Simulation summary

According to r2SCAN+D3(BJ), the Yᵢ⁰ defect in Y₂Mg₃Si₃N₈ in Pm, #6 (supercell size: 32 atoms, reference: pure elements) (remark: doubtful: it includes the strain energy of another functional's geometry) has a formation enthalpy of 2.33 eV. At the GGA-PBEsol level, the Liᵢ⁰ defect in SiGe in Pmmn, #59 (32-atom cell, Ge-rich growth conditions) shows a formation enthalpy of 0.01 eV. According to GGA-PBEsol, a neutral Mg vacancy (site 7 of 7) in Mg14GaSn in Amm2 (32-atom cell, from the pure elements) has a formation enthalpy of 0.72 eV. According to HSE, the Ge_Te⁰ defect (site 6 of 7) in Ge₂Sb₄STe₇ in Pm, #6 (supercell size: 28 atoms, reference: pure elements) (remark: doubtful: it includes the strain energy of another functional's geometry) has a formation enthalpy of 1.44 eV. At the r2SCAN+rVV10 level, the v_Si⁰ defect (next to 2 Co, 2 Ir and 1 Si) in CoIr₃La₂Si₄ in P-4m2, #115 (supercell size: 30 atoms, reference: pure elements) shows a formation enthalpy of 3.49 eV. According to PET-OMat-S (machine-learned potential), a neutral Sr-on-Mg antisite in BaSrMg2Si2 in P4mm (24-atom cell, from the pure elements) has a formation enthalpy of 0.98 eV. According to r²SCAN, the Cd_Pb⁰ defect in SnCdPbS₃ in P3m1, #156 (supercell size: 24 atoms, reference: pure elements) has a formation enthalpy of 0.01 eV. According to GGA-PBEsol, the Asᵢ⁰ defect in Y₅LaAs₆ in C2/m, #12 (supercell size: 36 atoms, reference: pure elements) has a formation enthalpy of 2.90 eV. At the HSE level, the Va_V⁰ defect in VNbO₅ in P4/nmm, #129 (supercell size: 28 atoms, reference: pure elements) (remark: doubtful: it includes the strain energy of another functional's geometry) shows a formation enthalpy of 17.12 eV. According to PET-OMat-S (machine-learned potential), the v_Bi⁰ defect in BiTiHf in Pnma, #62 (supercell size: 24 atoms, reference: pure elements) has a formation enthalpy of 1.76 eV. At the HSE level, the Hᵢ⁰ defect in Rh₂Ru in P-3m1, #164 (27-atom cell, Ru-rich growth conditions) (remark: doubtful: it includes the strain energy of another functional's geometry) shows a formation enthalpy of 0.01 eV. At the r²SCAN level, the v_Al⁰ defect in Al₂ZnPdSc₄ in R-3m, #166 (supercell size: 32 atoms, reference: pure elements) shows a formation enthalpy of 1.51 eV. At the MACE-MPA-0+D3(BJ) (machine-learned potential) level, the Liᵢ⁰ defect in SnMg₄SiO₈ in P3m1, #156 (supercell size: 42 atoms, reference: pure elements) shows a formation enthalpy of -2.01 eV. At the r²SCAN level, the Va_W⁰ defect in WV₄Zr in F-43m, #216 (supercell size: 24 atoms, reference: pure elements) shows a formation enthalpy of 4.78 eV. According to HSE, the v_Sb⁰ defect (next to 2 Al and 2 In) in Al₂In₃AsSb₄ in C2, #5 (supercell size: 30 atoms, reference: pure elements) (remark: doubtful: it includes the strain energy of another functional's geometry) has a formation enthalpy of 3.46 eV. According to GGA-PBEsol, the Ba_Pd⁰ defect in PdBaP in P-6m2, #187 (supercell size: 24 atoms, reference: pure elements) has a formation enthalpy of 2.03 eV. According to r2SCAN+D3(BJ)-ATM+SOC, the v_Y⁰ defect in AuYSi in P6₃/mmc, #194 (supercell size: 24 atoms, reference: pure elements) (remark: doubtful: it includes the strain energy of another functional's geometry) has a formation enthalpy of 4.59 eV. At the r²SCAN level, a neutral Sb vacancy in La4SbAs2Te in P2/m (32-atom cell, from the pure elements) shows a formation enthalpy of 3.68 eV. At the SCAN+rVV10 level, the v_Se⁰ defect (4-fold site) in Cu₃KSe₂ in C2/m, #12 (supercell size: 36 atoms, reference: pure elements) (remark: doubtful: it includes the strain energy of another functional's geometry) shows a formation enthalpy of 2.16 eV. At the HSE level, the v_B⁰ defect in ZnMg₂BN₃ in P6₃/mmc, #194 (supercell size: 42 atoms, reference: pure elements) (remark: doubtful: it includes the strain energy of another functional's geometry) shows a formation enthalpy of 5.83 eV. At the HSE level, a neutral S-on-Se antisite in Y8NSe3S3 in R-3m (30-atom cell, from the pure elements) (remark: doubtful: it includes the strain energy of another functional's geometry) shows a formation enthalpy of -0.40 eV. According to r²SCAN, the Al_In⁰ defect (site 1 of 3) in AlGa₃In₃Sb₇ in P1, #1 (supercell size: 28 atoms, reference: pure elements) has a formation enthalpy of -0.05 eV. According to r²SCAN, the v_Zr⁰ defect (next to 3 Hf, 12 Zn and 1 Zr) in Zn₈Zr₃Hf in P3m1, #156 (supercell size: 36 atoms, reference: pure elements) has a formation enthalpy of 1.77 eV. At the BLYP level, the v_F⁰ defect (site 2 of 2) in a sheet of ReOF₂ (supercell size: 32 atoms, reference: pure elements) (remark: doubtful: it includes the strain energy of another functional's geometry) shows a formation enthalpy of 3.36 eV.